crystal	method	remark	log10 of the rate constant for desorption in s⁻¹ at 200 °C	log10 of the rate constant for desorption in s⁻¹ at 300 °C	log10 of the rate constant for desorption in s⁻¹ at 400 °C
Si/Ti-terminated Ti5Si3(0001) with adsorbed Si2H6	detailed balance with unit sticking on optB88-vdW//rev-vdW-DF2	the same calculation in rev-vdW-DF2 missed its lab check on binding energies; the program warned about an electronic state	-8.9	-4.4	-1.3
Al(CH3CH(CH2)CH3)2Cp adsorbed on Al-terminated D023-ZrAl3(110)	detailed balance with unit sticking on optB88-vdW//rev-vdW-DF2	the same calculation in rev-vdW-DF2 missed its lab check on binding energies; some starts fell apart, so it may be short-lived	4.3	6.8	8.5